DFT results

Al3GeSe2 (space group P31m, no. 157) by r2SCAN meta-GGA → enthalpy of formation -0.49 eV/atom
Ga3Cu12Ni(114) (space group P4/mmm, no. 123) by RPBE (remark: on (114), next to Cu and Ni) → RPBE energy of H2 fragments coadsorbed on neighboring sites -0.54 eV
Ba2Pd3PtTl2In2 (space group Pm), (100) surface by RPBE → ΔE_ads of undissociated CO2 at the RPBE level -0.73 eV
ordered Mg0.25Zn0.75O (space group Pmn21, no. 31) by r2SCAN meta-GGA → net magnetization 0.00 μ_B/atom
OsRu2Zr3B3(211) (space group Pmma, no. 51) by r2SCAN meta-GGA → specific surface energy 2.68 J/m^2
Sc4Mg3O9(10-2) (space group C2/m, no. 12) by DFT (PBEsol) → specific surface energy 1.41 J/m^2
CaSrN(100) (space group C2/m, no. 12) by r2SCAN+rVV10 → workfunction 3.45 eV
Pt3Ir5Mo(100) (space group P42/mcm, no. 132) by r2SCAN meta-GGA → specific surface energy 2.17 J/m^2
ordered InTe0.25Se0.75 (space group R3m, no. 160) by r2SCAN+rVV10 → computed band gap Eg 0.75 eV
Li2BeSiO4 (space group I-42m) by r2SCAN+rVV10 → enthalpy of formation -2.79 eV/atom
TiCd2Te4 (space group I-4, no. 82), Cu_i defect by r2SCAN+rVV10 → E_bind (single Cu interstitial) -0.14 eV, volume occupied by a single inserted Cu atom 11.3 Å³, Cu-induced change in net cell magnetic moment (one atom added) 0.94 μB
MgCsP (space group P4/nmm, no. 129) by r2SCAN meta-GGA → G-modulus 18 GPa, Young's modulus E 43 GPa
ZrSe2(100) (space group I41/amd, no. 141) by r2SCAN meta-GGA → specific surface energy 0.30 J/m^2
ScSe2 (space group P-3m1, no. 164) by r2SCAN+D4 → enthalpy of formation -1.38 eV/atom
Rb4Sc14Se14S7 (space group R3), (3-1-27) surface by r2SCAN meta-GGA → specific surface energy 0.42 J/m^2
zinc-blende MnTe(111) by r2SCAN+rVV10 (remark: may be polar) → specific surface energy 0.58 J/m^2
Al2Mg2Se5 (space group C2, no. 5) by r2SCAN+rVV10 → volume per atom 25.4 Å³ per atom
CaV2O6 (space group C2/m) by HSE06 hybrid DFT → computed Eg (direct) 4.44 eV
Na2B4N5H (space group Pnma, no. 62) by HSE06 hybrid DFT → computed Eg (direct) 4.03 eV
LaLi3As2 (space group Pmn21, no. 31) by HSE06 hybrid DFT → computed Eg (direct) 1.59 eV, computed band gap with SOC 1.50 eV
ZrZn2K2S5 (space group C2/m, no. 12) by r2SCAN meta-GGA → net magnetization 0.00 μ_B/atom
WTl2O4(101) (space group P-1, no. 2) by r2SCAN+rVV10 → specific surface energy 0.32 J/m^2
CaBa2H6(10-11) (space group P-3m1, no. 164) by r2SCAN+rVV10 → ionisation energy 4.79 eV
W2Cu2O7 (space group P21/c, no. 14) by r2SCAN meta-GGA → volume per atom 13.6 Å³ per atom
Zn4GeTe5 (space group I-4, no. 82) by r2SCAN+rVV10 → volume per atom 29.9 Å³ per atom
ordered Ga0.5Al0.5N (space group Pna21, no. 33) by HSE06 hybrid DFT → valence band complexity factor Nv*K* from HSE06 1.6, HSE06 hole effective mass along the lightest direction 0.58 m₀, maximum effective mass of holes over all directions with the HSE06 hybrid functional 2.48 m₀, smallest HSE06-calculated vertical energy distance from the hole band to the next band near the VB edge 0.00 eV, assured hole Fermi surface complexity factor (HSE06) 1.6, assured valence-band density of states effective mass at the HSE06 level 1.60 m₀
Be3Al4O9 (space group P-1) by r2SCAN meta-GGA → enthalpy of formation -3.05 eV/atom
Cs2LiAlAs2 (space group Pmma) by optB86b-vdW → volume per atom 31.5 Å³ per atom
Cs3K(TeO3)2 (space group P321) by r2SCAN+rVV10 → volume per atom 23.5 Å³ per atom
Ir3ThKSi3 (space group P4/nmm, no. 129) by r2SCAN+rVV10 → volume per atom 21.3 Å³ per atom
LaRhO3 (space group Pnma), (100) surface by DFT (PBEsol) → specific surface energy 1.42 J/m^2
UTaC2 (space group P63/mmc) by r2SCAN meta-GGA → crystal density 14.41 g cm⁻³, decomposition energy ΔEd (compound minus competing phases) -102 meV per atom, energy of cohesion 7.79 eV/atom, density of states at the Fermi energy 0.60 per eV per atom